Calculated properties

When Bi2Ta3S6 (bismuth tantalum sulfide) (space group P63/mcm, No. 193) (r²SCAN geometry) is calculated with DFT-HSE06, the ballistic conductance per area (across the (0001) plane) is 0.132 ×10¹⁵ S/m², the ballistic conductance per area (across the (10-10) plane) is 0.221 ×10¹⁵ S/m², the ballistic conductance per area (across the (11-20) plane) is 0.224 ×10¹⁵ S/m² and the ballistic conductance per area (across the (10-11) plane) is 0.226 ×10¹⁵ S/m².

We ran r²SCAN+SOC on β-ZrSi (space group Cmcm) (r2SCAN structure, axes c < a < b) and found that its ballistic conductance per area (across the (111) plane) is 0.307 ×10¹⁵ S/m².

When the reaction NbCp2* → Nb(Cp)* + (Cp)* on Si-terminated NbSi2(10-12) is calculated with rev-vdW-DF2 (remark: this method puts whole depositions too far uphill), the reaction energy (each species adsorbed separately) is -1.14 eV.

When TiO2 in its anatase form (single-domain (101) film, +1% epitaxial strain, C2/m phase, parent anatase axes, T = 0 K, fixed strain) is calculated with DFT (LDA) (remark: the same calculation in r2SCAN+rVV10 missed its lab check), the permittivity between fields of ±1 MV/cm (normal to the film) is 45.4, the polarization induced by 1 MV/cm (normal to the film) is 3.93 μC/cm² and the energy density stored at 1 MV/cm (normal to the film) is 1.96 J/cm³.

When the isolated neutral N–Co diatomic system (collision: head-on, energy: CM frame, electronic state: lowest found) is calculated with scalar-relativistic CCSD(T) (remark: not checked against measurements), the distance of closest approach (at 1 eV) is 1.247 Å, the distance of closest approach (at 3 eV) is 1.188 Å, the distance of closest approach (at 10 eV) is 1.065 Å, the distance of closest approach (at 30 eV) is 0.901 Å, the distance of closest approach (at 100 eV) is 0.702 Å and the distance of closest approach (at 300 eV) is 0.537 Å.

We ran ωB97M-V/C-PCM//B3LYP-D4 on the aqueous cleavage of the B-N bond of B(OH)2-NHB(NH2)2 (a cluster model of boron nitride) by water (associative pathway in pure water, 3 extra explicit H2O) (remark: this method missed its lab check; in ωB97M-V/SMD it lies below a neighboring minimum, so is no barrier from that side) and found that its Gibbs energy of the first transition state relative to the separated reactants (B-O forms, 25 °C) is 59.2 kJ/mol.

When the gas-phase electron-impact dissociative ionization RhBr2 + e⁻ → Br⁺ + RhBr + 2e⁻ is calculated with B2GP-PLYP-D3(BJ)//ωB97X-D3(BJ) (remark: not checked against measurements), the thermochemical threshold energy at 0 K is 14.09 eV.

We ran r²SCAN on r²SCAN+rVV10 geometries on a free-standing (001) slab of polar orthorhombic (Pca21) Hf0.5Zr0.5O2 with 6 cation layers (polar axis c, Hf and Zr in alternate planes, 1×2 cell, with 2 × (OH⁻ added on the positive face and H⁺ added on the negative face), doped with 2 Gd for Hf and 1 O vacancy per 53 Å² cell, dopants in the middle layers) (remark: not checked against measurements; the doped film is only metastable) and found that its solution energy (taking up bixbyite Gd2O3 and giving off monoclinic HfO2) is 0.106 eV per Gd.

When an O atom (bonded to 2 In, 1 Ga and 1 Zn at 1.85 to 2.38 Å) in amorphous InGaZnO4 with a low mass density of 5.24 g cm⁻³ (no defects, quench #5) is calculated with HSE06 on r²SCAN geometries (remark: such values missed their lab check; a learned potential made the glass), the quadrupole coupling C_Q of ¹⁷O is 4.29 MHz.

When an F atom (bonded to Hf; accepting an H bond from N; F-Hf 1.95 Å) of intact adsorbed HfF4 on NH2/NH-terminated a-Si3N4 (4.3 NH2 nm⁻², 4.3 NH nm⁻²) (at a coverage of 0.86/nm²) is calculated with PBEsol ΔSCF on r²SCAN+rVV10 geometries (remark: not checked against measurements; one small patch, and a learned potential made the glass; the surface is metastable, as it has a lower form), the core-level F 1s binding-energy shift (relative to F bonded to Hf in gaseous HfF4) is -3.61 eV.

When the gas-phase insertion AlF3 + SiCl2 → Al(SiCl2F)F2 is calculated with r²SCAN-D4//ωB97X-D3(BJ), the reaction enthalpy at 298 K is -121.0 kJ/mol.

When the initial uptake of RuO4 with no inhibitor on bare TiN(100) surface relative to an amorphous Si3N4 surface with NH2 and NH densities of 4.3 and 4.3 nm⁻² (precursor pressure of 10 Pa) is calculated with transition-state theory on rev-vdW-DF2//r²SCAN+rVV10 (no better than guessing on published processes) (remark: this method missed its lab check on sticking probabilities; first steps on ideal surfaces, not a film's selectivity; one patch of a glass that a learned potential made; the slab has a lower form; this approach missed its lab check on selectivity; uptake on TiN(100) may be too high), the log10 of the uptake rate on TiN(100) over that on Si3N4 (150 °C) is 9.5 and the log10 of the uptake rate on TiN(100) over that on Si3N4 (250 °C) is 9.0.

We ran HSE06-D3(BJ)//r²SCAN+rVV10 on the reaction O-H* + SiH2(NHtBu)2 → O-SiH2(NHtBu)* + tBuNH2 (first ligand exchange) on α-cristobalite SiO2(101) with 4.9 Q3 silanols (single Si-OH) per nm² (A = 1.63 nm² per surface cell) (remark: r2SCAN+rVV10 missed its lab check on barriers) and found that its activation barrier (from the adsorbed state) is 0.39 eV, its transition-state energy (relative to the separated reactants) is -0.82 eV, its reverse barrier (from the adsorbed products) is 0.95 eV and its overall barrier (largest rise from any state to a later one, desorption included) is 0.52 eV.

When oxygen vacancy in amorphous indium–gallium–zinc oxide (In:Ga:Zn atomic ratio 1:3:6) (Δμ = 0 relative to ½O2, E_F = CBM, sample 2 with 154 atoms) is calculated with DD-PBE0 (remark: a learned potential made the glass; not checked against measurements), the formation energy at the most stable site (charge 0) is 2.72 eV.

When perovskite-type SrTiO3 in which zinc replaces 1 of the titanium atoms and lanthanum replaces 2 of the strontium atoms in 4 formula units (stress-free P1 cell, most stable ordering found, pseudocubic frame with a ≤ b ≤ c) is calculated with DFT-PBEsol (remark: the same calculation in PBEsol on the r2SCAN+rVV10 structure missed its lab check), the optical permittivity along a is 5.84, the optical permittivity along b is 5.71 and the optical permittivity along c is 5.70.

When the band of the Ge-Cl stretch of Cl bonded to Ge (one mode per cell) at the reacting site before the step GeH4(g) + Cl* → GeH3* + HCl(g) (at a surface Ge atom next to Si) on Cl-covered Si(001)-2×1 (2.4 nm² cell) is calculated with DFT-PBEsol (remark: not checked against measurements), the infrared intensity (per cell, field normal to the surface) is 7.7 km/mol.

When the reaction Ga(CH3)3(g) → Ga(CH3)2* + CH3* (dissociative adsorption; Ga(CH3)2 goes to the P atom and CH3 to the In atom) at the two atoms of one dimer (bare In and bare P) on mixed-dimer (2×4) reconstruction of clean InP(001) (A = 2.77 nm² per surface cell) is calculated with r²SCAN+rVV10, the length of the new Ga-P bond in the product is 2.29 Å and the length of the new C-In bond in the product is 2.18 Å.

When an interstitial O solute at the (011) twin grain boundary in C54-type TiSi2 (solute density 0.88 per nm², axis labels chosen so that a < b < c) is calculated with RPBE (remark: not checked against measurements), the segregation energy from the same sort of site in bulk TiSi2 (negative if bound) (most stable site) is -0.72 eV.

When a C atom (in CO; bonded to O, and to 3 Cu of the surface) of reacted W(CO)6 (split into C5O5W (on Cu) and CO (on Cu)) on adsorbate-free Cu(111) (at a coverage of 1.14/nm²) is calculated with PBEsol ΔSCF on r²SCAN+rVV10 geometries (remark: its lab check passed, but had no case like this; other products may be lower), the core-level C 1s binding energy (from the Fermi level, calibrated to one measured line) is 285.75 eV.

When an In atom (bonded to 5 O; 3.91 Å from the defect) at an O vacancy (charge 0; the missing O was bonded to 4 In; nearest metals In at 1.7 Å, In at 2.1 Å, In at 2.5 Å, In at 2.6 Å and Ga at 3.8 Å) in amorphous In-Ga-O with In:Ga = 1:1 is calculated with DFT-r2SCAN (remark: such values missed their lab check, which had only other elements; a learned potential made the glass; includes a lasting rearrangement of the glass), the quadrupole coupling C_Q of ¹¹⁵In is -258 MHz and the field-gradient asymmetry η is 0.31.

When an inhibitor layer of diethyl sulfide (bound by Et2S → C2H5S* + C2H5*) on clean tungsten (110) surface (A = 1.48 nm² per cell) is calculated with r²SCAN+rVV10 (remark: this method missed its lab check on layers' densities and losses), the saturation coverage (until sites run out or further molecules gain over 2.0 eV less than the first) is 2.7 molecules per nm².

When the gas-phase protolysis ZnCl2 + HN(CH3)2 → Zn(N(CH3)2)Cl + HCl is calculated with CCSD(T)//ωB97X-D3(BJ), the reaction enthalpy at 298 K is 106.5 kJ/mol.

When an isolated pair of neutral P and Br atoms (lowest electronic state found, spin-unrestricted) is calculated with scalar-relativistic LDA (remark: unlike r2SCAN's), the net number of unpaired spins (0.6 Å apart) is 2.

When an O atom (bonded to 2 In and 1 Zn; 3.16 Å from the defect) at an O vacancy holding one H (charge +1; as H on metal; the missing O was bonded to 3 In; nearest metals In at 1.8 Å, In at 2.1 Å, In at 3.5 Å, In at 3.6 Å and In at 3.6 Å) in amorphous In-Zn oxide (In:Zn = 2:1) is calculated with HSE06 on r²SCAN geometries (remark: such values missed their lab check; a learned potential made the glass; includes a lasting rearrangement of the glass), the quadrupole coupling C_Q of ¹⁷O is 4.85 MHz.

We ran LAK on r²SCAN geometries on an In atom (bonded to 5 O; 3.22 Å from the defect) at interstitial H (charge -1; as H on metal; nearest metals Zn at 1.7 Å, In at 1.8 Å, Ga at 2.8 Å, In at 3.2 Å and Zn at 3.2 Å) in amorphous In-Ga-Zn oxide (In:Ga:Zn = 1:3:2) (remark: such values missed their lab check, which had only other elements; a learned potential made the glass; the structure isn't a minimum in HSE06; usually not the lowest form at this charge) and found that its quadrupole coupling C_Q of ¹¹⁵In is 376 MHz.

When a Ga atom (bonded to 4 O; 3.86 Å from the defect) at an O vacancy (charge 0; the missing O was bonded to 1 In, 1 Ga and 1 Zn; nearest metals Zn at 1.5 Å, Ga at 1.7 Å, In at 2.1 Å, Ga at 2.9 Å and Zn at 3.5 Å) in In-Ga-Zn oxide (amorphous, 2:1:1 metal atomic ratio) is calculated with HSE06 on r²SCAN geometries (remark: such values missed their lab check; a learned potential made the glass; the sign means little, as η is near 1), the quadrupole coupling C_Q of ⁷¹Ga is 19.9 MHz.

When B19′ ZrCu martensite (relaxed using the r2SCAN functional, a the shortest axis and c the longest) is calculated with HSE06 + Boltzmann transport with a constant mean free path (remark: not checked against measurements; the lattice has imaginary phonons at 295 K in one or more functionals), the transverse orbital magnetoresistance Δρ/ρ (averaged over three axes, with field times mean free path at 100 T nm) is 1.3 %, the transverse orbital magnetoresistance Δρ/ρ (averaged over three axes, with field times mean free path at 1000 T nm) is 34 %, the longitudinal orbital magnetoresistance Δρ/ρ (averaged over three axes, with field times mean free path at 100 T nm) is 0.49 % and the longitudinal orbital magnetoresistance Δρ/ρ (averaged over three axes, with field times mean free path at 1000 T nm) is 11 %.

We ran HSE06//r²SCAN+rVV10 on the reaction S(surface) + HCl(g) + 1/2 H2(g) → Cl(surface) + H2S(g) on ML-MoS2 with a substitutional Cl density of 2.9 nm⁻² on S sites (surface area of 1.40 nm² per cell) (remark: not checked against measurements) and found that its mean reaction energy (from zero up to this coverage) is 1.72 eV and its mean reaction energy (from 1.4 per nm² up to this coverage) is 1.71 eV.

When the aqueous reaction H2O + Zr(OH)3(OZrF(OH)2) → ZrF(OH)3 + Zr(OH)4 (undissociated molecules at 1 mol/L in pure water, no explicit solvent) is calculated with DLPNO-CCSD(T)/CBS//B3LYP-D4 plus ωB97M-V/SMD solvation (remark: checked against only a few measurements), the Gibbs energy of reaction at 25 °C is 15.4 kJ/mol.

When Hf0.5Zr0.5O2:La (Pca2₁, 6.25% cation-site substitution, 1.56% of O sites vacant for charge balance) (stress-free, one Hf15Zr15La2O63 SQS, homogeneous ferroelectric reversal, oxygen shifting across the cation planes via the Pbcm phase) is calculated with r²SCAN+rVV10 (remark: this method missed its lab check; real films switch at far lower fields), the intrinsic coercive field from the path's steepest slope (forward) is 16.5 MV/cm and the intrinsic coercive field from the path's steepest slope (backward) is 15.7 MV/cm.

When Ta_6 cluster on monolayer WSe2 (lowest-energy structure found, unreacted with the surface) is calculated with DFT-PBEsol (remark: the same calculation in r2SCAN+rVV10 missed its lab check; rests on an intact structure that is metastable against reacting with the surface), the binding energy per atom against isolated adatoms (positive if bound) is 3.77 eV, the energy to detach one atom as an isolated adatom is 5.27 eV and the energy to split into adsorbed clusters of 4 and 2 atoms is 6.83 eV.

We ran ωB97X-D3(BJ) on gaseous Mo(NtBu)Br2⁺ (doublet, cation of: dibromo(tert-butylimido)molybdenum) and found that its zero-point energy is 3.521 eV.